With DFT-PBEsol, we obtain for the band of the Hf-O stretch of OH bonded to Hf (mixed with the bend of OH bonded to Hf; the higher in wavenumber of 2 such; one mode per cell) at the reacting site before the step Hf-O-H* + ZrCl4 → Hf-O-ZrCl3* + HCl (earlier: HfCl4 binds at O-H and loses Cl as HCl, then H2O replaces the grafted group's Cl with OH, releasing HCl (three times)) on low-cristobalite SiO2(101) (single-silanol coverage: 4.9 nm⁻²) (computational cell 1.6 nm² in area) (remark: not checked against measurements; less sure, as it couples to atoms that were held; rough, from few k-points) an infrared intensity (per cell, summed over both in-plane directions) of 120 km/mol.
Calculations on a H–W defect pair (H_i–W_Hf) in monoclinic hafnium(IV) oxide in #14 (total spin moment of 2 μB in the -1 charge state and 1 μB in the -2 charge state, with a metastable structure in the -2 charge state) with DFT-HSE06 (remark: from an extrapolated curve; such values missed their lab check) yield a relaxation energy (charge -2, from the geometry of charge -1) of 1.03 eV and a Huang Rhys factor (charge -2, from the geometry of charge -1) of 36.